First-principles data

At the SevenNet-0 (machine-learned potential) level, AlPtCoTi (I-4m2) (remark: without LO-TO splitting) shows a top optical phonon of 271 cm-1.

At the MN12-SX level, CdCaOS (P63mc) shows a calculated smallest direct gap of 2.716 eV.